* the reaction cyclo[CH(O)CH2CH2CHCHCH2CH2CH]* + O* → cyclo[CCH2CH2CHCH(O)CH2CH2CH]* + OH* on Ir(211): RPBE//rev-vdW-DF2 (remark: a lower path, on which other bonds change too, may exist) activation energy relative to the separately adsorbed reactants 1.66 eV
* neutral K atom interacting with a neutral Ga atom in vacuum, lowest electronic state found, spin-unrestricted: scalar-relativistic LDA (remark: unlike r2SCAN's) net number of unpaired electrons at 0.3 Å 0.00
* transition state for gas-phase abstraction from SiH$_{2}$I$_{2}$ by atomic hydrogen to give SiH$_{2}$I and HI, doublet path: ωB97X-D3(BJ) length of the Si-I bond being cleaved 2.58 angstrom, order of the breaking silicon-iodine bond from Mayer analysis 0.84, H···I separation in the nascent bond 1.86 angstrom, Mayer bond index for the forming H-I bond 0.55
* breaking of the Ge–H bond in GeH$_{3}$-H by aqueous OH⁻, 3 further explicit waters, etchant at 1 mol/L, an alternative to the lowest path found, direct path with no adduct: LC-ωPBE-D3(BJ)/SMD//B3LYP-D4 (remark: this method missed its lab check; ωB97M-V's barriers for Ge and SiGe are far above those from measured etch rates) Δ‡G at 25 °C (greatest increase from the reactants or any preceding local minimum) 141.0 kJ mol⁻¹
* amorphous HfO2 with 6.7 OH per nm², SiH4 adsorbed, 1.19 nm² cell, gas at 10 Pa: transition-state theory on ωB97M-V//r2SCAN+rVV10 (remark: not checked against measurements; one patch of a glass that a learned potential made) log10 of the equilibrium fractional coverage of the molecular (non-dissociated) precursor state at 250 °C, ignoring its reactions -6.4
* InGaZnO$_{4}$ (amorphous, quench rate = 3 K/ps), O atom (bonded to 2 Ga and 2 Zn; 3.01 Å from the defect) at an O vacancy (charge 0; the missing O was bonded to 1 In and 2 Ga; nearest metals Ga at 1.5 Å, Ga at 1.7 Å, In at 2.4 Å, In at 3.2 Å and Ga at 3.6 Å): HSE06 on r2SCAN geometries (remark: such values missed their lab check; a learned potential made the glass) ¹⁷O quadrupole coupling C_Q (eQV_zz/h) -2.73 MHz
* the reaction C2H5* → C2H4* + H* on Mo(110): rev-vdW-DF2 (remark: not checked against measurements) ΔE$_{r}$ (each adsorbed species calculated separately) -0.55 eV
* SiO* dissociation to O* and Si* on the Al/Rh-terminated RhAl(110) surface: harmonic transition-state theory on RPBE//rev-vdW-DF2 log₁₀ of the forward rate constant k$_{f}$ (s⁻¹) at 200 °C 4.6, log₁₀ of the forward rate constant k$_{f}$ (s⁻¹) at 300 °C 6.0, log₁₀ of the forward rate constant k$_{f}$ (s⁻¹) at 400 °C 7.1, log10(k$_{rev}$/s⁻¹) at 300 °C, per site at unit coverages 10.6, common logarithm of the reaction probability per molecule striking the surface from the gas at 300 °C 0.0
* reaction Ru(cymene)(chd)* + O* → Ru(chd)* + cyclo[C(CH(CH3)2)CH(O)CHC(CH3)CHCH]* on Ru(0001), chd: 1,3-cyclohexadiene, cymene: p-cymene: rev-vdW-DF2 (remark: this method puts whole depositions too far uphill) ΔE$_{r}$ (each adsorbed species calculated separately) -1.17 eV
* gaseous BCl(PH3), name: chloro(phosphine)boron: binary-encounter-Bethe (BEB) theory on Hartree-Fock orbitals with an ωB97M-V threshold (remark: not checked against measurements; a ground state's spin is unsure) total electron ionization cross section at 70 eV 10.1 Å², total electron ionization cross section at 100 eV 9.44 Å², total electron ionization cross section at 200 eV 7.09 Å², total electron ionization cross section at 500 eV 3.98 Å², total electron ionization cross section at 1000 eV 2.37 Å²
* vitreous Si$_{4}$O$_{5}$N$_{2}$, reaction Si-N + HF → Si-F + H-N of one molecule with one Si-N bond, at one 1.62 Å bond picked for a low transition state, with the attacked Si bonded to 4 N, and the leaving N to 2 Si at an angle of 142° to the bond: transition-state theory on r2SCAN+rVV10 (remark: not checked against measurements; a learned potential made the glass; the attacked bond doesn't fully break; no tunnelling or back reaction) base-10 logarithm of the ZPE-inclusive rate prefactor in s⁻¹ at 25 °C 13.6, log₁₀ of the elementary-step rate constant in s⁻¹ once the molecule has reached the bond, at 400 °C 11.0, reaction rate per bond at 400 °C in equilibrium with a gas reservoir at 1 bar (log10 of the value in s⁻¹) 8.2, base-10 logarithm of the ZPE-inclusive rate prefactor in s⁻¹ at 400 °C 12.9, log₁₀ of the elementary-step rate constant in s⁻¹ once the molecule has reached the bond, at 900 °C 11.6, reaction rate per bond at 900 °C in equilibrium with a gas reservoir at 1 bar (log10 of the value in s⁻¹) 7.2
* Si-Si bond cleavage in Si(SiH$_{3}$)$_{2}$(OH)-SiH$_{3}$ (a cluster model of silicon) by F⁻ in aqueous solution, 2 further explicit waters, etchant at 1 mol/L, associative path: ωB97M-V/SMD//B3LYP-D4 (remark: this method missed its lab check) complexation free energy at 25 °C (reactant complex minus separated reactants) 0.2 kJ mol⁻¹, relative Gibbs energy of TS1 (Si-F formation, 25 °C, separated reactants taken as zero) 31.8 kJ mol⁻¹, free-energy difference at 25 °C (first intermediate, an adduct, minus separated reactants) 16.5 kJ mol⁻¹, ΔG‡ of TS2 (Si–Si scission, 25 °C) measured from the separated reactants 44.9 kJ mol⁻¹, ΔG of the second intermediate vs. separated reactants (bond broken, new group bound to the center, 25 °C) 38.7 kJ mol⁻¹, Gibbs free energy change from the separated reactants to the product complex at 25 °C -69.1 kJ mol⁻¹
* Si$_{3}$Ge (P-4m2) with a substitutional Sn concentration of 2.5×10²⁰/cm³ (2.08% of Ge lattice sites), ordered alloy, periodic array of neutral dopants, at the undoped r2SCAN lattice, no spin-orbit coupling: LAK on r2SCAN geometries (remark: the same calculation in HSE06 missed its lab check) calculated change in E$_{g}$ with doping (host-like valence edge to host-like conduction edge) -0.012 eV
* 4H-silicon carbide, zinc-on-silicon substitution, on the 2b site with 4 C neighbours at a mean 1.89 Å, in the growth that favours it most, with chemical potentials relative to the elements of 0 eV for Zn and -0.59 eV for Si: r2SCAN with HSE06 band edges (remark: not checked against measurements) formation energy E$_{f}$ of the defect with charge -1 for a Fermi level at the top of the valence band 5.00 eV, formation energy E$_{f}$ of the defect with charge -2 for a Fermi level at the top of the valence band 6.47 eV, formation energy for E$_{F}$ in the middle of the band gap 3.33 eV
* (553) copper surface (Fm$\bar{3}$m, no. 225), unreconstructed, vicinal to (111): r2SCAN+rVV10 on rescaled PBEsol geometries (remark: not checked against measurements) WF 4.7 eV; vs measured: Cu (Fm-3m): work function = 4.7 eV (approximate value, photoelectric)
* adsorbate-free Pt(111), one impact of a neutral 4 eV Xe atom, incident at 45° from the normal, on a line that passes 1.53 Å from Pt at the top and 1.54 Å from Pt at the top, slab at 0 K, depths below the host's highest atom, negative above it: r2SCAN molecular dynamics (remark: one trajectory, not a mean) kinetic energy of the target slab 148.3 fs into the simulation 0.32 eV, kinetic energy of the target slab 172.3 fs into the simulation 0.77 eV, kinetic energy of the target slab 244.3 fs into the simulation 0.54 eV, kinetic energy of the target slab 316.3 fs into the simulation 0.62 eV, kinetic energy of the target slab 352.3 fs into the simulation 0.76 eV, kinetic energy of the target slab 424.3 fs into the simulation 0.62 eV